PdO2F2 (P-1), neutral fluorine vacancy (V_F) (site 2 of 2), 30 atoms per supercell; r²SCAN+rVV10; average displacement of first-nearest-neighbor atoms away from the defect site: -0.040 Å; maximum atomic displacement in the host lattice: 0.169 Å